Calculated properties

- FeAlBP3O12 in No. 147: r2SCAN+U (remark: the magnetic order is undecided) magnetic moment 0.00 μ_B/atom
- silicon(IV) selenide (SiSe2) in No. 122: r2SCAN+rVV10 theoretical density 4.03 g/cm³, E_compound − E_competing phases -500 meV atom⁻¹, cohesive energy per atom 3.91 eV per atom [observed: SiSe2 (phase not stated): density = 3.665 g/cm³, cohesive energy = 3.61 eV per atom (heats of formation)]
- RbBaYWO6 in No. 131: Boltzmann equation in r2SCAN ratio of coherence conductivity κc to total lattice thermal conductivity κL at room temperature (BTE with the r2SCAN functional) 8.95 %, κL anisotropy (max/min) at room temperature from the r²SCAN phonon BTE 1.01, lattice thermal conductivity along the least conductive direction at room temperature (BTE, r2SCAN) 4.09 W m⁻¹ K⁻¹, mean fractional phonon linewidth at room temperature from r²SCAN Boltzmann transport calculations 1.96 %, directionally averaged lattice thermal conductivity κL at room temperature from the r2SCAN phonon BTE 4.10 W m⁻¹ K⁻¹
- Ni3O4 in No. 65: r2SCAN+U formation enthalpy -1.06 eV per atom
- orthorhombic BFO: r2SCAN+U largest local moment 3.95 Bohr magnetons, μ0M 0.00 T, energy advantage of parallel spin alignment over the best alternative arrangement -197.4 meV per magnetic atom [observed: BiFeO3 (perovskite, R3c): ordered moment = 3.7 μB (for Fe, neutron diffraction); BiFeO3 (rhombohedral R3c): saturation magnetisation = 0.0149 T (film, 298 K, weak ferromagnetism, maximum field 30 kOe, substrate contribution subtracted, magnetic hysteresis loop)]
- CsGeSb in Pnma, temperature: 300: Boltzmann equation in r2SCAN mean fractional phonon linewidth at room temperature from r²SCAN Boltzmann transport calculations 9.88 %
- Sc4Ru5In in No. 166: r2SCAN shear modulus 70 GPa, elastic modulus (E) 183 GPa
- Li5BaYCdBiSb3 in No. 156: r2SCAN magnetic moment 0.00 μ_B/atom
- vanadia (V2O5) in No. 59, (001) surface plane: r2SCAN E_vac − E_VBM 9.08 eV
- Hf4Te3Se5 in Pm, temperature: 300, bands: hse06, doping: 20: Boltzmann transport with scattering in proportion to the density of states (r2SCAN's bands fitted to HSE06's, with spin-orbit coupling) thermoelectric power for 10²⁰ electrons/cm³ at room temperature assuming a relaxation time inversely proportional to the density of states -24 μV/K, thermoelectric power for 10²⁰ holes/cm³ at room temperature in the DOS scattering model 42 μV/K
- Rh5Ge3 in No. 55: r2SCAN pressure coefficient of the highest zone-center phonon frequency 3.02 cm⁻¹ per GPa, mode Grüneisen parameter of the highest-frequency zone-center phonon 1.80, Raman pressure coefficient ∂ω/∂p (highest-frequency Raman line) 1.01 cm⁻¹ per GPa, lowest mode Grüneisen parameter among Γ-point phonons above 50 cm⁻¹ 0.43, bulk modulus under hydrostatic pressure 172 GPa, maximum phonon frequency ω_max at the Gamma point (no NAC) 289 1/cm
- Cd2TiNbO6 in No. 148: r2SCAN bulk modulus B0 108 GPa
- CdI in P-3m1, (10-13) surface: r2SCAN+rVV10 (remark: perhaps lowered by a distortion) surface formation energy 0.22 J/m²
- CsGaP2 in No. 67: r2SCAN bulk modulus B0 29 GPa
- 8H-carborundum: HSE06 calculated min. direct gap 4.44 eV [observed: SiC (cubic, F-43m): smallest direct gap = 6.0 eV (300 K)]
- zinc-blende gallium(III) arsenide, carriers: electrons: PBEsol, with HSE06's band energies electron mobility along the highest-mobility axis (full matrix elements) 13000 cm²/(V s), n-type weighted mobility μn(md*/m0)^(3/2) 210 cm²/(V s), electron momentum relaxation time 520 fs, abs(S) at ne = 10¹⁸ cm⁻³ (same model) 130 μV/K, relative contribution of acoustic phonons to the resistivity for conduction electrons, to the nearest 5 per cent 15 %, m*_DOS (electrons, HSE06 bands) 0.06 m₀
- Cs2RbGaOS2 in No. 14, (011) surface plane: r2SCAN surface formation energy 0.23 J/m²
- gadolinium tungstate (Gd2W3O12) in No. 198: HSE06 (remark: without LO-TO splitting) ω_max(Γ) 1032 1/cm
- TlPbF3 in Pm-3m: HSE06 with spin-orbit coupling Eg,dir − Eg (HSE06+SOC) 0.80 eV, HSE06 band gap reduction due to spin-orbit coupling 0.46 eV
- Ca2HfZrS6 in P21/c: r2SCAN total (electronic + ionic) dielectric constant 38.7
- Zn2Pt2GeO8 in C2/m: HSE06 calculated min. direct gap 2.04 eV
- scandium tribromide (ScBr3) in No. 167: PBEsol theoretical density 4.21 g/cm³, E_compound − E_competing phases 83 meV atom⁻¹ [observed: ScBr3 (FeCl3 type, R-3): density = 3.93 g/cm³ (298 K)]
- Y3Pd7Au2 in P4/mmm, spin-orbit: if heavy: Ziman's formula (on r2SCAN's electron-phonon coupling, with PBEsol's spin-orbit correction) temperature coefficient of the phonon-limited resistivity at room temperature (r2SCAN, with any spin-orbit correction) 0.354 % per K
- Ni7O8 in No. 12: r2SCAN+U theoretical density 6.27 g/cm³, E_compound − E_competing phases 33 meV atom⁻¹
- silver orthovanadate (Ag3VO4) in No. 218: r2SCAN+U formation enthalpy -1.18 eV per atom
- CdZnAl4O8 in No. 216: HSE06 calculated min. direct gap 5.06 eV
- Ga2Al3SeI9 in No. 143: r2SCAN calculated min. direct gap 3.91 eV
- LiRuP in No. 129: r2SCAN logarithmic average phonon frequency ω_log in r2SCAN 19.9 meV, electron–phonon coupling constant times mean square phonon energy in r2SCAN 183 meV²
- Nb6N7 in No. 148, (3-2-12) surface plane: PBEsol WF 3.24 eV
- Bi7Te in No. 12: r2SCAN+rVV10 volume 35.3 Å^3/atom
- AgBeAuSiTe4 in I-4: HSE06 magnetic moment 0.00 μ_B/atom
- Cu3Au3Ta2Te8 in No. 160: HSE06 calculated min. direct gap 1.91 eV